Compound & Space group & System & Theory & Remark & Result & experimental value \\
\hline
ErPdAs & F-43m & on the lattice of ErPdSb & DFT-r2SCAN & - & density of electronic states g(E) within roughly 0.2 eV on either side of the Fermi level 2.496 states/eV per atom; mean magnitude of the group velocity on the Fermi surface 0.360 10⁵ m/s; near-EF spin polarization -96.00 %; largest atomic spin magnetic moment 2.840 μ_B & - \\
C2Cl4N3P & Cmcm & at 1 GPa & r2SCAN+D3(BJ) & - & calculated direct band gap 3.884 eV & - \\
KAsSe₃ & Immm & - & B3LYP & - & calculated direct band gap 1.470 eV & - \\
Sb₂MoO₆ & Aea2 & - & r2SCANh & - & calculated energy gap 2.76 eV & - \\
C₂N₂Te₃ & Pnma & (100) plane strained biaxially by +3.6% & rVV10 & doubtful & harmonic mean of the directional hole effective masses 1.404 m₀ & - \\
CsKCu₂C₄ & P4/mmm & cell parameters taken from KRbCu₂C₄ & DFT-PBEsol & - & lowest photon energy hν with α ≥ 10 μm⁻¹ 2.179 eV; optical reflectance for 589 nm light 18.91 %; refractive index at 589 nm 2.462; 589 nm extinction coefficient 0.398; refractive index at 193 nm 1.690; 193 nm extinction coefficient 0.399 & - \\
Fe7Ru3PdNi3 & P4mm & - & DFT-r2SCAN & doubtful & average volume per atom 12.3 Å³/atom & - \\
zinc selenide & P6₃mc & -1.6% uniaxial deformation along [11-20] & DFT-PBEsol & - & a-axis lattice constant 3.986 angstrom; cell parameter along the c axis 32.65 angstrom; volumetric mass density 5.397 g/cc; mean distance to the closest neighbouring atom 2.431 angstrom; shortest Se–neighbor distance in the first coordination shell 2.431 angstrom; longest center-to-vertex distance in the Se coordination polyhedron 2.443 angstrom & unstrained ZnSe (cubic, F-43m): density 5.264 g/cm³ (single crystal, 300 K) \\
Si₄CSn₃ & R3m & P = 1 GPa & DFT-r2SCAN & - & a-axis lattice constant 3.993 angstrom; cell parameter along the c axis 39.52 angstrom; volumetric mass density 4.387 g/cc; mean distance to the closest neighbouring atom 2.364 angstrom; shortest Sn–neighbor distance in the first coordination shell 2.200 angstrom; longest center-to-vertex distance in the Sn coordination polyhedron 2.582 angstrom & - \\
K₆Fe₂O₅ & Cm & -0.8% uniaxial deformation along [001] & DFT-r2SCAN & - & net magnetic moment μ 0.00 Bohr magnetons per atom & - \\
Na₂YBiTe₄ & P2/m & - & MACE-MPA-0 (machine-learned potential) & - & enthalpy of formation -0.97 eV per atom & - \\
Y2Ru2O7 & Fd-3m & -1.5% uniaxial strain along [001] & mTASK & - & net magnetic moment μ 0.36 Bohr magnetons per atom & - \\
TiSOCl₆ & P-1 & - & HSEsol & - & calculated direct band gap 3.694 eV & - \\
GaAl6NAs6 & Cm & -1.2% uniaxial strain along [100] & MACE-MPA-0 (machine-learned potential) & - & average volume per atom 21.2 Å³/atom & - \\
InCo2AsP & Fmm2 & - & DFT-PBEsol & - & enthalpy of formation -0.20 eV per atom & - \\
La₂MnAlO₆ & P4/mmm & - & HISS & - & net magnetic moment μ 0.40 Bohr magnetons per atom & - \\